Computed values

Task: estimate the PBE result for a neutral missing indium atom (site 2 of 2) in rhombohedral YSc5In2N8 in #160 (48-atom supercell) (remark: doubtful: the moment doesn't fit the electron count, so bands are partly filled on this k-mesh).
Answer: net spin magnetic moment per cell 0.875 μB and largest local spin magnetic moment μ_spin 0.086 μB

Q: What does PBEsol give for a phosphorus substitutional on tellurium in tetragonal ordered HgS0.8Te0.2 in #119 (site fraction 1/5) (remark: doubtful)?
A: The net spin magnetic moment per cell is 0.244 μB and the largest local spin magnetic moment μ_spin is 0.026 μB.

Task: estimate the B3LYP result for Mg substituting for Na in NaLaO2 in I41/amd (1 in 8) (remark: doubtful).
Answer: net spin magnetic moment per cell 0.500 μB and largest local spin magnetic moment μ_spin 0.071 μB

Task: estimate the SCC-DFTB (tight binding) result for the neutral vacancy (site 2 of 3) in open-framework Si (Si24) (60-atom supercell).
Answer: net spin magnetic moment per cell 0.000 μB and largest local spin magnetic moment μ_spin 0.000 μB

Q: What does AM05 give for a neutral missing gallium atom (site 1 of 3) in monoclinic InGa3Al2N6 in #6 (24-atom supercell)?
A: The net spin magnetic moment per cell is 3 μB and the largest local spin magnetic moment μ_spin is 0.604 μB.

Task: estimate the PBEsol result for W substituting for Ta in Al2TaNbO8 in Pnc2 (1 in 4).
Answer: net spin magnetic moment per cell 1 μB and largest local spin magnetic moment μ_spin 0.568 μB

Q: What does r²SCAN+D3(BJ)-ATM give for a copper substitutional on cadmium in trigonal CdZn5STe5 in #156 (site fraction 1/4) (remark: doubtful: the moment doesn't fit the electron count, so bands are partly filled on this k-mesh)?
A: The net spin magnetic moment per cell is 0.551 μB and the largest local spin magnetic moment μ_spin is 0.110 μB.

Q: What does PBE give for Te substituting for Br in Na4AsBr in I4/mmm (1 in 4) (remark: doubtful)?
A: The net spin magnetic moment per cell is 0.407 μB and the largest local spin magnetic moment μ_spin is 0.049 μB.